Simulation summary

aqueous half-reaction [CuO(H2O)4]⁺ + e⁻ ⇌ [Cu(OH)2(H2O)3]; ωB97M-V/C-PCM//B3LYP-D4 with no outer waters and a literature proton hydration energy (remark: the same calculation in ωB97M-V/SMD missed its lab check); E° vs SHE: 1.99 V
reduction half-reaction [Ir(OH)3(H2O)3]⁺ + H⁺ + e⁻ ⇌ [Ir(OH)2(H2O)4]⁺ in aqueous solution; r2SCAN-D4/SMD//B3LYP-D4 with 12 explicit outer waters (remark: the method's mean absolute error on like measurements is 0.30 V); E° vs SHE: 0.56 V
aqueous half-reaction [Co(OH)(H2O)5]²⁺ + H⁺ + e⁻ ⇌ [Co(H2O)6]²⁺; r2SCAN-D4/SMD//B3LYP-D4 with no outer waters (remark: the same calculation in ωB97M-V/SMD missed its lab check; the method's mean absolute error on like measurements is 0.26 V); E° vs SHE: 1.67 V
aqueous half-reaction [Mn(NH3)4(H2O)2]³⁺ + e⁻ ⇌ [Mn(NH3)4(H2O)2]²⁺; PBE0-D3(BJ)/SMD//B3LYP-D4 with no outer waters and a literature proton hydration energy (remark: the same calculation in ωB97M-V/SMD missed its lab check; the method's mean absolute error on like measurements is 0.38 V); E° vs SHE: 1.02 V
aqueous half-reaction [CrO2Cl2(OH)]⁻ + H2O + 3 H⁺ + 3 e⁻ ⇌ [CrCl2(OH)2(H2O)2]⁻; LC-ωPBE-D3(BJ)/SMD//B3LYP-D4 with no outer waters (remark: the same calculation in ωB97M-V/SMD missed its lab check; the method's mean absolute error on like measurements is 0.44 V); E° vs SHE: 1.51 V
aqueous half-reaction [NiF3(H2O)3] + e⁻ ⇌ [NiF3(H2O)3]⁻; ωB97M-V/SMD//B3LYP-D4 with no outer waters and a literature proton hydration energy (remark: this method missed its lab check; the method's mean absolute error on like measurements is 0.49 V); E° vs SHE: 2.03 V
aqueous half-reaction [CrO2F3]⁻ + H2O + 3 H⁺ + 3 e⁻ ⇌ [CrF3(OH)(H2O)2]⁻; ωB97M-V/C-PCM//B3LYP-D4 with no outer waters (remark: the same calculation in ωB97M-V/SMD missed its lab check); E° vs SHE: 1.62 V
the aqueous half-reaction [VO2Cl2(OH)]²⁻ + H⁺ + e⁻ ⇌ [VOCl2(OH)2]²⁻; ωB97M-V/SMD//B3LYP-D4 with 12 explicit outer waters (remark: the method's mean absolute error on like measurements is 0.19 V); E° vs SHE: 1.11 V
aqueous half-reaction [Fe(C4H4O6)(H2O)4]⁺ + e⁻ ⇌ [Fe(C4H4O6)(H2O)3] + H2O, ligand, in any protonation state: L-tartrate; ωB97M-V/SMD//B3LYP-D4 with no outer waters and a literature proton hydration energy (remark: this method missed its lab check; the method's mean absolute error on like measurements is 0.49 V); E° vs SHE: 1.19 V
aqueous half-reaction [Au(OH)3(H2O)] + 2 H⁺ + 2 e⁻ ⇌ [Au(OH)(H2O)] + 2 H2O; LC-ωPBE-D3(BJ)/SMD//B3LYP-D4 with no outer waters (remark: the same calculation in ωB97M-V/SMD missed its lab check; the method's mean absolute error on like measurements is 0.44 V); E° vs SHE: 1.29 V
the aqueous half-reaction [WO3(OH)]⁻ + 2 H2O + e⁻ ⇌ [WO(OH)5]²⁻; LC-ωPBE-D3(BJ)/SMD//B3LYP-D4 with no outer waters and a literature proton hydration energy (remark: the same calculation in ωB97M-V/SMD missed its lab check; the method's mean absolute error on like measurements is 0.44 V); E° vs SHE: -1.69 V
reduction half-reaction [VOCl(H2O)4]⁺ + H⁺ + e⁻ ⇌ [VCl(OH)(H2O)4]⁺ in aqueous solution; LC-ωPBE-D3(BJ)/SMD//B3LYP-D4 with no outer waters (remark: the same calculation in ωB97M-V/SMD missed its lab check; the method's mean absolute error on like measurements is 0.44 V); E° vs SHE: 0.54 V
the aqueous half-reaction [Sn(C6H4O2)(OH)2(H2O)2] + 2 e⁻ ⇌ [Sn(C6H4O2)(OH)2]²⁻ + 2 H2O, ligand, in any protonation state: catecholate; LC-ωPBE-D3(BJ)/SMD//B3LYP-D4 with no outer waters and a literature proton hydration energy (remark: the same calculation in ωB97M-V/SMD missed its lab check; the method's mean absolute error on like measurements is 0.44 V); E° vs SHE: -0.64 V
aqueous half-reaction [MoO3Cl2(H2O)]²⁻ + H⁺ + e⁻ ⇌ [MoO2Cl2(OH)]²⁻ + H2O; ωB97M-V/C-PCM//B3LYP-D4 with no outer waters (remark: the same calculation in ωB97M-V/SMD missed its lab check); E° vs SHE: 0.18 V
the aqueous half-reaction [MoCl2(OH)3(H2O)]⁻ + H⁺ + e⁻ ⇌ [MoCl2(OH)2(H2O)2]⁻; ωB97M-V/SMD//B3LYP-D4 with no outer waters (remark: this method missed its lab check; the method's mean absolute error on like measurements is 0.49 V); E° vs SHE: -0.28 V
aqueous half-reaction [CuF(H2O)5]⁺ + e⁻ ⇌ [CuF(H2O)2] + 3 H2O; r2SCAN-D4/SMD//B3LYP-D4 with no outer waters and a literature proton hydration energy (remark: the same calculation in ωB97M-V/SMD missed its lab check; the method's mean absolute error on like measurements is 0.26 V); E° vs SHE: 0.11 V